Simulation summary

With PBEsol+D3, we obtain for hexagonal CaSrNI (#186) a calculated band gap of 2.2 eV. Calculations on triclinic LuY₃S₄Te₂ (#1) (Cm order) with r2SCANh yield a calculated band gap of 2.7 eV. With BLYP, we obtain for orthorhombic Al₆Rh₂PtCo₂Ru (#25) a calculated band gap of 0.0 eV. Calculations on triclinic C₈H₁₂N₄ (#2) (-2.4% uniaxial strain along [001]) with SCAN0 yield a calculated band gap of 5.8 eV. Calculations on monoclinic GaIn₃PSb₃ (#6) with HSE12s yield a calculated band gap of 0.3 eV. Calculations on Hf2CoSi2 (C2/m) with BEEF-vdW yield a calculated band gap of 0.0 eV. With RS-DDH, we obtain for tetragonal dimercury difluoride (HgF) (#139) (at 0.5 GPa) a calculated band gap of 2.9 eV. Calculations on rhombohedral BiSc₂S (#166) with HSE yield a calculated band gap of 0.0 eV.